{"compound": "tetragonal ErNi4P2", "space_group": "P42/mnm", "method": "r²SCAN", "shear elastic modulus [GPa]": 86, "modulus of elasticity [GPa]": 225}
{"compound": "orthorhombic MgReB4", "space_group": "Pbam", "method": "r²SCAN", "atomic volume [Å^3/atom]": 10}
{"compound": "monoclinic Pb2YNbO6", "space_group": "C2/c", "method": "r²SCAN", "static permittivity ε_s in the screened Coulomb potential of a point charge": 91.8}
{"compound": "Cs2K2MgIn2As4", "space_group": "C2/m", "method": "HSE", "calculated bandgap energy [eV]": 1.7}
{"compound": "cubic ScCu2Al", "space_group": "Fm-3m", "method": "r²SCAN", "transport spin polarization (negative if minority spins dominate) [%]": 0.00, "ħω_p (minimum over directions) [eV]": 5.24, "highest Drude plasma frequency along any direction [eV]": 5.24, "ρλ figure of merit [10⁻¹⁶ Ω m²]": 12.3, "best-axis ρλ product [10⁻¹⁶ Ω m²]": 12.3, "resistivity times electron mean free path along the axis where the product is largest [10⁻¹⁶ Ω m²]": 12.3}
{"compound": "monoclinic Sc15HfIrSi15O56", "space_group": "C2", "method": "r²SCAN", "ρ [g cm⁻³]": 4.81, "energy relative to competing phases [meV/atom]": 93, "energy of cohesion [eV per atom]": 6.73}
{"compound": "Ba2Ac3AsS4", "space_group": "I4/mmm", "method": "r²SCAN", "atomic volume [Å^3/atom]": 31}
{"compound": "monoclinic YBi14MoAs8S12", "space_group": "Cm", "method": "r2SCAN+rVV10", "remark": "the magnetic order is undecided", "maximum local moment m_max [μ_B]": 1.95, "saturation magnetisation μ_0M_s [T]": 0.04, "lowest energy among non-FM spin configurations, referenced to FM [meV per magnetic atom]": 0.0}
{"compound": "Tl2YSb4O12Cl", "space_group": "R-3", "method": "HSE", "calculated bandgap energy [eV]": 2.2}
{"compound": "orthorhombic TlIn2F7", "space_group": "Cmmm", "method": "r2SCAN+rVV10", "shear elastic modulus [GPa]": 34, "modulus of elasticity [GPa]": 90}
{"compound": "rhombohedral CsNdS2", "space_group": "R-3m", "method": "r2SCAN+rVV10", "bulk elastic modulus [GPa]": 44}
{"compound": "hexagonal Fe2Te", "space_group": "P63/mcm", "method": "r²SCAN", "formation enthalpy [eV per atom]": 0.0}
{"compound": "orthorhombic CdZnAsI", "space_group": "Pna21", "system": "Li_Zn defect", "method": "derived from HSE06, and from the study of a defect (r2SCAN+rVV10, against HSE06's band edges, with one trapped carrier's self-interaction removed)", "depth of the dopant acceptor level from the nearest band edge [eV]": 0.64}
{"compound": "monoclinic PdPtSb2Se2", "space_group": "P21", "method": "r2SCAN+rVV10", "ρ [g cm⁻³]": 9.05, "energy relative to competing phases [meV/atom]": 13, "energy of cohesion [eV per atom]": 4.02, "Fermi-level density of states [per eV per atom]": 0.52}
{"compound": "tetragonal MgHgCdZnTe4", "space_group": "I-4", "method": "an optimally tuned hybrid (PBE-based)", "tuned amount of Fock exchange in the short range [%]": 34.5, "spread of the Wannier function used for tuning [Å²]": 3.50}
{"compound": "BaZnOS", "space_group": "Cmcm", "system": "(010) surface", "method": "r²SCAN", "γ_surf [J m-2]": 0.5}
{"compound": "trigonal Li24CuZn7P4", "space_group": "P3m1", "method": "GGA-PBEsol", "ρ [g cm⁻³]": 2.76, "energy relative to competing phases [meV/atom]": 16, "Fermi-level density of states [per eV per atom]": 0.15}
{"compound": "tetragonal Ga27AsN26", "space_group": "I-4m2", "method": "r²SCAN", "atomic volume [Å^3/atom]": 12}
{"compound": "BaCaSi", "space_group": "P-62m", "method": "r2SCAN+rVV10", "atomic volume [Å^3/atom]": 33}
{"compound": "Pd20Sb7", "space_group": "R-3", "method": "r²SCAN", "formation enthalpy [eV per atom]": -0.4}
{"compound": "YAG (Y3Al5O12)", "space_group": "Ia-3d", "method": "r²SCAN", "bulk elastic modulus [GPa]": 187, "measured": "bulk modulus = 178.2 GPa (ceramic)"}
{"compound": "NiAg6Al2", "space_group": "I4/mmm", "method": "r²SCAN", "atomic volume [Å^3/atom]": 16}
{"compound": "hexagonal LiTi2SiO2", "space_group": "P63/mmc", "method": "r²SCAN", "ρ [g cm⁻³]": 4.17, "energy relative to competing phases [meV/atom]": 102, "energy of cohesion [eV per atom]": 5.63, "Fermi-level density of states [per eV per atom]": 0.29}
{"compound": "cubic Sc2CuAl (111)", "space_group": "Fm-3m", "method": "r²SCAN", "vacuum work function [eV]": 3.1}